Calculated properties

Calculations on the gallium vacancy next to gallium-site germanium in hexagonal gallium(III) nitride (spin magnetic moments of 1 and 0 μB in charge states -1 and -2, respectively) with HSE06 yield a charge-state transition level (1-/2-) referenced to the VBM of 1.89 eV and a charge-state transition level (1-/2-) under the CBM of 1.32 eV. Calculations on an O atom (bonded to 1 Ga and 3 Zn; 3.22 Å from the defect) at an O vacancy (charge +2; the missing O was bonded to 1 Ga and 3 Zn; nearest metals Zn at 2.0 Å, Zn at 2.0 Å, Ga at 2.2 Å, Zn at 2.8 Å and Ga at 3.0 Å) in amorphous In-Ga-Zn oxide (In:Ga:Zn = 1:3:6) with LAK on r2SCAN geometries (remark: such values missed their lab check; a learned potential made the glass; includes a lasting rearrangement of the glass) yield a C_Q(¹⁷O) of 5.60 MHz.